First-principles data

Q: What does SevenNet-0 (machine-learned potential) give for Ta5NbC6 (C2/m)?
A: The polycrystalline shear modulus in the Voigt-Reuss-Hill approximation is 128.8 GPa and the Hill-averaged Young's modulus is 339.5 GPa.

Task: estimate the r2SCAN result for neutral antisite S on the Se sublattice in ordered SnS₁.₂₅Se₀.₇₅ (No. 160) (24-atom supercell, referenced to the pure elements).
Answer: formation energy E_f -0.11 eV

Task: estimate the PBE result for FeCoPd(100) surface (No. 107) (thickness t = 7.2 Å).
Answer: N(E) within ~0.2 eV of EF 0.868 states/eV per atom, spin polarisation in the vicinity of the Fermi level -65.46 % and maximum site-projected spin moment 3.005 μB

Task: estimate the r2SCAN result for W₂MoSi₆(001) surface (No. 21) (thickness t = 6.6 Å).
Answer: avg. NN distance rNN 2.512 Å, film thickness measured between the outermost atomic centers 4.494 Å and shortest interatomic distance d_min 2.443 Å